{"compound": "fluorinated (10-10) facet of wurtzite-phase ZnO carrying 11.9 F per square nanometre", "system": "ligand transfer F* + WCl6 → Cl* + WFCl5, which hands Cl to a top Zn atom (originally bonded to 4 F and 1 O), simulation cell with a 1.34 nm² cross-section parallel to the surface", "method": "rev-vdW-DF2//r²SCAN+rVV10", "remark": "not checked against measurements; the surface is metastable, as it has a lower form", "adsorption energy before reaction (negative if bound) [eV]": -0.42, "reaction energy from the separated reactants to the separated products [eV]": -0.72, "reaction energy from the separated reactants to the adsorbed products, before desorption [eV]": -0.64, "E_des of the gaseous product [eV]": -0.08}
{"compound": "bare α-quartz SiO2(0001), closed by siloxane bridges", "system": "etch step (*O)2SiF2 + H2O(g) → (*O)SiF2(OH) + *OH (H2O breaking the Si-O back bond; once the site has reacted with 2 HF), simulation cell with a 1.44 nm² cross-section parallel to the surface", "method": "rev-vdW-DF2//r²SCAN+rVV10", "remark": "not checked against measurements", "adsorption energy before reaction (negative if bound) [eV]": -0.26, "energy of reaction, separated reactants to product [eV]": -0.14, "E_rxn at the lowest-energy site found, separated reactants → product [eV]": -0.32}
{"compound": "Ir(111) precovered with a quarter monolayer of fcc-hollow O in a (2×2) arrangement", "system": "reaction Ru(EtCp)2 → Ru(EtCp)* + EtCp* (dissociative adsorption), cell cross-section 1.02 nm² parallel to the surface", "method": "RPBE//r²SCAN+rVV10", "remark": "not checked against measurements", "adsorption energy before reaction (negative if bound) [eV]": 0.48, "product energy referenced to the separated reactants [eV]": 1.48, "energy of reaction from isolated reactants to product, at the best site identified [eV]": 1.20}
{"compound": "MgF2(110) surface", "system": "ligand transfer F* + Al(C2H5)3 → C2H5* + AlF(C2H5)2, which hands C2H5 to a top Mg atom (originally bonded to 5 F), simulation cell with a 1.58 nm² cross-section parallel to the surface", "method": "rev-vdW-DF2//r²SCAN+rVV10", "remark": "not checked against measurements", "adsorption energy before reaction (negative if bound) [eV]": -1.45, "reaction energy from the separated reactants to the separated products [eV]": 1.65, "reaction energy from the separated reactants to the adsorbed products, before desorption [eV]": -0.73, "E_des of the gaseous product [eV]": 2.37, "energy of the separated products relative to the separated reactants, in the most stable surface configuration found [eV]": 1.39}
{"compound": "bare r-SnO2(110) (r = rutile)", "system": "ligand transfer O* + COF2 → O-COF* + F*, which hands F to a top Sn atom (originally bonded to 5 O), simulation cell with a 1.29 nm² cross-section parallel to the surface", "method": "RPBE//r²SCAN+rVV10", "remark": "not checked against measurements; sensitive to the slab's thickness", "adsorption energy before reaction (negative if bound) [eV]": -0.43, "energy of reaction, separated reactants to product [eV]": -1.37}
{"compound": "β-Si3N4(0001) slab covered with 6.0 F/nm² and 6.0 NH/nm²", "system": "etch step (*N)2SiF2 + COF2(g) → (*N)SiF3 + *N(COF) (COF2 breaking the Si-N back bond; once the site has reacted with 1 HF; the site also has a dative bond to *NH2), computational cell spanning 1.50 nm² in the surface plane", "method": "RPBE//r²SCAN+rVV10", "remark": "not checked against measurements", "reactant adsorption energy (negative if bound) [eV]": 0.15, "relative energy of the product (separated reactants = 0) [eV]": 1.38}
{"compound": "bare r-TiO2(110) (r = rutile)", "system": "ligand transfer O* + PCl3 → O-PCl2* + Cl*, which hands Cl to a top Ti atom (originally bonded to 5 O), simulation cell with a 1.15 nm² cross-section parallel to the surface", "method": "r²SCAN+rVV10", "remark": "not checked against measurements; its electronic state is in doubt; sensitive to the slab's thickness; the surface has already gained unpaired spins", "adsorption energy before reaction (negative if bound) [eV]": -0.84}
{"compound": "hydroxylated monoclinic HfO2(-111), with 2.3 terminal OH and 2.3 bridging OH per nm²", "system": "reaction O-TiCl3* + H2O → O-TiCl2(OH)* + HCl (co-reactant's ligand exchange; following O-H* + TiCl4 → O-TiCl3* + HCl; the grafted Ti is bonded to two O of the surface), calculated in a cell of 1.31 square nanometers", "method": "rev-vdW-DF2//r²SCAN+rVV10", "remark": "not checked against measurements", "reactant adsorption energy (negative if bound) [eV]": -1.32, "reaction energy from separated reactants to separated products [eV]": 0.25, "energy of reaction ΔEr at the most favourable site studied (reactants and products both separated) [eV]": -0.24}
{"compound": "hydroxylated MgO(111), with 13.1 bridging OH per nm²", "system": "reaction O-H* + SiH3(NiPr2) → O-SiH3* + HNiPr2 (first ligand exchange), calculated in a cell of 0.91 square nanometers", "method": "RPBE//r²SCAN+rVV10", "remark": "not checked against measurements", "reactant adsorption energy (negative if bound) [eV]": 0.36, "reaction energy from separated reactants to separated products [eV]": -0.89, "reaction energy from isolated reactants to adsorbed products (before desorption) [eV]": -0.40, "gaseous product desorption energy [eV]": -0.49}
{"compound": "Ge(111) with a full layer of F, one on each top Ge atom", "system": "etch step (*Ge)3GeF + NH3(g) → (*Ge)3Ge(NH2) + HF(g) (NH3 replacing F), simulation cell with a 1.25 nm² cross-section parallel to the surface", "method": "HSE06-D3(BJ)//r²SCAN+rVV10", "remark": "not checked against measurements", "adsorption energy before reaction (negative if bound) [eV]": -0.75, "reaction energy from the separated reactants to the separated products [eV]": 0.11, "reaction energy from the separated reactants to the adsorbed products, before desorption [eV]": -0.30, "E_des of the gaseous product [eV]": 0.40}
{"compound": "(110)-oriented silicon in which every top surface atom carries one H atom", "system": "etch step (*Si)(*SiH)SiI2 + HI(g) → (*Si)SiI3 + *SiH2 (HI breaking the Si-Si chain bond; once the site has reacted with 1 HI), computational cell spanning 1.25 nm² in the surface plane", "method": "RPBE//r²SCAN+rVV10", "remark": "not checked against measurements", "reactant adsorption energy (negative if bound) [eV]": 0.05}
{"compound": "a-Si2N2O slab carrying 1.7 NH2, 3.4 OH and 3.4 NH per nm² of surface", "system": "etch step (*NH)(*O)SiF2 + HF(g) → (*NH)SiF3 + *OH (HF breaking the Si-O back bond, with a neighbouring group of the surface as the proton's relay; once the site has reacted with 1 HF), at the Si initially bonded to F at 1.58 and 1.60 Å, O at 1.62 Å and N at 1.68 Å, breaking its 1.62 Å bond, 1.18 nm² cell", "method": "HSE06-D3(BJ)//r²SCAN+rVV10", "remark": "not checked against measurements; one patch of a glass that a learned potential made; one site of one small amorphous model; the surface is metastable, as it has a lower form", "reactant adsorption energy (negative if bound) [eV]": -0.96, "ΔEr for the best of the sites examined (separated reactants to product) [eV]": -0.67}
{"compound": "α-AlF3(01-12) (CN = 5 site)", "system": "ligand transfer F* + CCl4 → Cl* + CFCl3, which hands Cl to a top Al atom (originally bonded to 5 F), simulation cell with a 1.92 nm² cross-section parallel to the surface", "method": "HSE06-D3(BJ)//r²SCAN+rVV10", "remark": "not checked against measurements", "adsorption energy before reaction (negative if bound) [eV]": -0.56, "reaction energy from the separated reactants to the adsorbed products, before desorption [eV]": 0.02}
{"compound": "otherwise H-covered Ge(001)-2×1", "system": "reaction Si3H8(g) → Si2H5* + SiH3* (dissociative adsorption; Si2H5 goes to the Ge atom and SiH3 to the Sn atom) at neighbouring atoms of two dimers in one row (bare Ge and bare Sn), 2.56 nm² cell", "method": "HSE06-D3(BJ)//r²SCAN+rVV10 with a ωB97M-V cluster correction", "remark": "not checked against measurements", "adsorption energy before reaction (negative if bound) [eV]": -0.77, "product energy referenced to the separated reactants [eV]": -2.26}
{"compound": "β-ZrF4(100) with one ZrF4 adunit", "system": "ligand transfer F* + CCl4 → Cl* + CFCl3, which hands Cl to the added Zr atom (originally bonded to 6 F), simulation cell with a 1.54 nm² cross-section parallel to the surface", "method": "rev-vdW-DF2//r²SCAN+rVV10", "remark": "not checked against measurements", "adsorption energy before reaction (negative if bound) [eV]": -0.29, "reaction energy from the separated reactants to the separated products [eV]": 0.31, "reaction energy from the separated reactants to the adsorbed products, before desorption [eV]": 0.00, "E_des of the gaseous product [eV]": 0.31, "energy of the separated products relative to the separated reactants, in the most stable surface configuration found [eV]": 0.13}
{"compound": "bare Cu(111)", "system": "reaction Ta(NMe2)5 → Ta(NMe2)4* + NMe2* (dissociative adsorption), 0.88 nm² cell", "method": "r²SCAN+rVV10", "remark": "not checked against measurements", "adsorption energy before reaction (negative if bound) [eV]": -1.31, "product energy referenced to the separated reactants [eV]": -0.81}
{"compound": "hydroxylated α-Al2O3(0001) surface (15.3 bridging OH nm⁻²)", "system": "reaction O-AlMeCl* + O3 → O-AlCl(CH2-OOOH)* (oxidant's insertion; following O-H* + AlMe2Cl → O-AlMeCl* + CH4; the grafted Al is bonded to one O and two OH of the surface), cell cross-section 1.37 nm² parallel to the surface", "method": "RPBE//r²SCAN+rVV10", "remark": "not checked against measurements", "adsorption energy before reaction (negative if bound) [eV]": 0.11, "product energy referenced to the separated reactants [eV]": -1.35}
{"compound": "H-covered 4H-SiC(0001) with one adatom bound to each topmost Si", "system": "etch step (*C)3Si• + CHF3(g) → (*C)3SiF + CHF2(g) (the dangling bond taking F from CHF3), computational cell spanning 0.98 nm² in the surface plane", "method": "rev-vdW-DF2//r²SCAN+rVV10", "remark": "not checked against measurements; on the hexagonally stacked one of this polytype's two terraces", "reactant adsorption energy (negative if bound) [eV]": -0.13, "reaction energy from separated reactants to separated products [eV]": -1.03, "reaction energy from separated reactants to adsorbed products [eV]": -1.16, "desorption energy of the gas-phase product [eV]": 0.13}
{"compound": "hydroxylated bixbyite In2O3(111) surface with a bridging OH density of 3.4 nm⁻²", "system": "reaction O-H* + Ti(NMe2)4 → O-Ti(NMe2)3* + HNMe2 (first ligand exchange), cell cross-section 1.78 nm² parallel to the surface", "method": "r²SCAN+rVV10", "remark": "not checked against measurements", "adsorption energy before reaction (negative if bound) [eV]": -1.75, "energy of reaction from isolated reactants to isolated products, at the best site identified [eV]": -2.14}
{"compound": "Co(0001) clean surface", "system": "reaction AlMe2(OiPr) → AlMe(OiPr)* + Me* (dissociative adsorption), cell cross-section 0.84 nm² parallel to the surface", "method": "rev-vdW-DF2//r²SCAN+rVV10", "remark": "not checked against measurements", "adsorption energy before reaction (negative if bound) [eV]": -1.58, "product energy referenced to the separated reactants [eV]": -1.95, "energy of reaction from isolated reactants to product, at the best site identified [eV]": -2.01}
{"compound": "otherwise chlorine-covered, 2×1-reconstructed (001) surface of silicon", "system": "reaction SnCl2(g) → SnCl2* (addition to dangling bonds; the Sn atom bridges the two sites) at the two atoms of one dimer (bare Ge and bare Ge), calculated in a cell of 2.36 square nanometers", "method": "rev-vdW-DF2//r²SCAN+rVV10", "remark": "not checked against measurements; one of the step's bonds has already formed", "reactant adsorption energy (negative if bound) [eV]": -0.77}
{"compound": "hydroxylated beta-phase Ga2O3(010) carrying 5.8 on-top OH and 5.8 bridging OH per nm²", "system": "etch step *Ga + *OH + HI(g) → *Ga-I + H2O(g) (HI turning OH into H2O), computational cell spanning 1.37 nm² in the surface plane", "method": "RPBE//r²SCAN+rVV10", "remark": "not checked against measurements", "reactant adsorption energy (negative if bound) [eV]": 0.13, "reaction energy from separated reactants to separated products [eV]": 0.07, "energy of reaction for the most favourable site examined, with reactants and products at infinite separation [eV]": -0.56, "reaction energy from separated reactants to adsorbed products [eV]": -0.50}
{"compound": "Ni(111) clean surface", "system": "reaction N2H4 → NHNH2* + H* (dissociative adsorption), cell cross-section 0.83 nm² parallel to the surface", "method": "RPBE//r²SCAN+rVV10", "remark": "not checked against measurements", "adsorption energy before reaction (negative if bound) [eV]": -0.36, "product energy referenced to the separated reactants [eV]": -0.63}
{"compound": "otherwise clean GaN(10-10), with one Mg atom in the nearest like top site that isn't bonded to the site", "system": "reaction NH3(g) + CH3* → NH2* + CH4(g) (exchange with a surface group; the molecule's H atom bonds to the surface group's C atom, and the rest of the molecule stays on the surface) at a surface Ga atom, a neighbouring N bears H, 1.32 nm² cell", "method": "HSE06-D3(BJ)//r²SCAN+rVV10", "remark": "not checked against measurements", "adsorption energy before reaction (negative if bound) [eV]": -1.62, "reaction energy from separated reactants to separated products [eV]": -0.45, "reaction energy from separated reactants to adsorbed products, before desorption [eV]": -0.88, "product desorption energy [eV]": 0.43}
{"compound": "otherwise clean (10-10)-oriented InN surface", "system": "reaction Ga(C2H5)3(g) + NH2* → NH(Ga(C2H5)2)* + C2H6(g) (exchange with a surface group; the two bonds swap partners) at a surface In atom, co-adsorbed H on an adjacent N, slab supercell with 1.61 nm² surface area per side", "method": "rev-vdW-DF2//r²SCAN+rVV10", "remark": "not checked against measurements; the surface rearranged as it relaxed", "adsorption energy before reaction (negative if bound) [eV]": -1.49}
{"compound": "Re(0001) clean surface", "system": "reaction SiH4 → SiH3* + H* (dissociative adsorption), cell cross-section 1.05 nm² parallel to the surface", "method": "r²SCAN+rVV10", "remark": "not checked against measurements", "adsorption energy before reaction (negative if bound) [eV]": -3.13, "product energy referenced to the separated reactants [eV]": -3.35, "energy of reaction from isolated reactants to product, at the best site identified [eV]": -3.43}
{"compound": "adsorbate-free InP(110)", "system": "etch step CH2F2(g) → CH2F (on 1 P) + F (on 1 In) (CH2F2 breaking its C-F bond), simulation cell with a 1.47 nm² cross-section parallel to the surface", "method": "ωB97M-V//r²SCAN+rVV10", "remark": "not checked against measurements", "adsorption energy before reaction (negative if bound) [eV]": -0.43, "energy of reaction, separated reactants to product [eV]": -1.07}
{"compound": "diamond(100)-(2×1), with one F on each dimer atom", "system": "etch step (*C)2(*CF)CF + HF(g) → (*C)(*CF)CF2 + *CH (HF breaking the C-C back bond), computational cell spanning 1.01 nm² in the surface plane", "method": "HSE06-D3(BJ)//r²SCAN+rVV10", "remark": "not checked against measurements", "reactant adsorption energy (negative if bound) [eV]": -0.06, "relative energy of the product (separated reactants = 0) [eV]": 4.90}
{"compound": "adsorbate-free NiO(100)", "system": "etch step CF3I(g) → CF3 (near the surface, with no covalent bond to it) + I (on 2 Ni) (CF3I breaking its C-I bond), simulation cell with a 1.38 nm² cross-section parallel to the surface", "method": "r²SCAN+rVV10", "remark": "not checked against measurements; no Hubbard U", "adsorption energy before reaction (negative if bound) [eV]": -0.67}
{"compound": "bare AlAs(110)", "system": "reaction SbH3(g) → SbH2* + H* (dissociative adsorption; SbH2 goes to the Al atom and H to the As atom) at two bonded surface atoms (bare Al and bare As), calculated in a cell of 1.36 square nanometers", "method": "rev-vdW-DF2//r²SCAN+rVV10", "remark": "not checked against measurements", "reactant adsorption energy (negative if bound) [eV]": -0.68, "final-state energy referenced to the separated reactants [eV]": -0.35, "ΔEr (separated reactants → product) at the best site found [eV]": -1.10}
{"compound": "Pd(111) clean surface", "system": "reaction WF6 → WF5* + F* (dissociative adsorption), cell cross-section 1.05 nm² parallel to the surface", "method": "RPBE//r²SCAN+rVV10", "remark": "not checked against measurements; its electronic state is in doubt", "adsorption energy before reaction (negative if bound) [eV]": 0.39, "product energy referenced to the separated reactants [eV]": 2.09, "energy of reaction from isolated reactants to product, at the best site identified [eV]": 1.99}
{"compound": "amorphous Ta2O5 surface with an OH density of 4.7 nm⁻²", "system": "reaction O-AlEt2* + H2O → O-AlEt(OH)* + C2H6 (co-reactant's ligand exchange; following O-H* + AlEt3 → O-AlEt2* + C2H6; the grafted Al is bonded to one O and one OH of the surface), cell cross-section 1.27 nm² parallel to the surface", "method": "ωB97M-V//r²SCAN+rVV10", "remark": "not checked against measurements; one patch of a glass that a learned potential made", "adsorption energy before reaction (negative if bound) [eV]": -0.90, "reaction energy from separated reactants to separated products [eV]": -1.42, "reaction energy from separated reactants to adsorbed products, before desorption [eV]": -1.83, "product desorption energy [eV]": 0.41}